DFT results

We ran GGA-PBE on CaMn₂B₆ (Immm) and found that its K_0 is 191 GPa.